1. Sc2MgO4 (Fd-3m): rVV10 m_e* 0.89 mₑ
2. carborundum (SiC) (Pmma): PET-OMAD-S (machine-learned potential) (remark: doubtful: it relaxed to a cell whose proportions differ from the given one's by over 8%) lowest ω_opt(Γ) (< 0 if imaginary) 188.4 cm-1
3. Mn4SeTe3 (P4mm), -0.5% biaxial strain in the (001) plane: r²SCAN+rVV10 largest local spin magnetic moment μ_spin 4.004 μ_B
4. NiRuGeSi (Pmn2_1), uniaxial strain ∥ [100]: -3%: DFT (PBEsol) elastic strain energy 7.322 meV/atom, σ (uniaxial, tension positive) -5.777 GPa
5. Mg10GeBi (C2): DFT (PBE) volumetric mass density 3.171 g/cm^3, avg. NN distance r_NN 3.088 Å, unit-cell parameter b 5.488 Å, mean distance between the germanium site and the 12 closest atoms 3.129 Å
6. ReMoS4 (P-3m1), P = 6 GPa: PBE+D3(BJ) lattice parameter a 3.079 Å, c lattice constant 22.88 Å, volumetric mass density 7.257 g/cm^3, avg. NN distance r_NN 2.380 Å
7. TiPtSi (Pnma), -1.2% biaxial strain in the (100) plane: DFT (PBE) calculated band gap 0.00 eV
8. rhombohedral caesium germanium bromide: DFT (PBEsol) volume 33.1 Å³/atom
9. MnAs2O4 (P4_2/mbc): CHGNet 0.3.0 (machine-learned potential) (remark: not the ground state) volume 16.1 Å³/atom
10. defect chalcopyrite cadmium indium telluride: DFT-LDA calculated band gap 0.75 eV [observed: band gap 1.15 eV (indirect)]
11. rock-salt hafnium mononitride (Fm-3m): r²SCAN+rVV10 density of states N(E) averaged over approximately E_F ± 0.2 eV 0.289 states/eV per atom
12. SnGeO4 (P2_1/c): DFT (PBE) volume 10.5 Å³/atom
13. GaYN2 (Pmc2_1): DFT (PBEsol) lowest ω_opt(Γ) (< 0 if imaginary) 81.67 cm-1
14. SnZrSr2O6 (I4/m), (001) biaxial strain, ε = +2.25%: DFT (r2SCAN) m_e* 0.52 mₑ
15. Al4W (Cm), (010) biaxial strain, ε = -1%: DFT (PBE) (remark: doubtful) density of states N(E) averaged over approximately E_F ± 0.4 eV 0.282 states/eV per atom
16. La2CdP2Te (P-6m2): DFT (PBE) calculated smallest valence-to-conduction band gap at the same k-point 1.534 eV